{"compound": "ZrTiAs2", "space_group": "R-3m", "method": "DFT (PBEsol)", "elastic modulus C13 [GPa]": 101.2, "elastic modulus C33 [GPa]": 179.8, "elastic modulus C44 [GPa]": 104.3, "direction-averaged Drude plasma frequency [eV]": 4.724, "intraband plasma frequency ωp (E ∥ ab) [eV]": 4.678, "c-axis Drude plasma frequency [eV]": 4.815}
{"compound": "BiCdSbF8", "space_group": "Cm, No. 8", "method": "r2SCAN+D3(BJ)", "enthalpy of formation [eV/atom]": -2.50}
{"compound": "MnIn12", "space_group": "Im-3", "method": "DFT (PBEsol)", "enthalpy of formation [eV/atom]": 0.07}
{"compound": "TaBaO3", "space_group": "Pm-3m, No. 221", "method": "GAM", "cell volume per atom [Å3/atom]": 14.2}
{"compound": "NiNdSi3", "space_group": "I4mm, No. 107", "method": "SevenNet-0 (machine-learned potential)", "remark": "without LO-TO splitting", "maximum zone-center phonon frequency (no LO-TO splitting) [1/cm]": 377}
{"compound": "ScGaK2O4", "space_group": "P2/m, No. 10", "method": "DFT (PBEsol)", "remark": "without LO-TO splitting", "maximum zone-center phonon frequency (no LO-TO splitting) [1/cm]": 552}
{"compound": "BiCoMgK3O6", "space_group": "C2, No. 5", "method": "AM05", "DOS near EF (about ±0.4 eV) [states/eV per atom]": 0.313, "spin polarization ratio near the Fermi energy [%]": -95.73, "largest single-site spin moment (m_max) [μ_B]": 2.582}
{"compound": "Al2NP", "space_group": "P3m1", "method": "vdW-DF2", "compression modulus [GPa]": 94}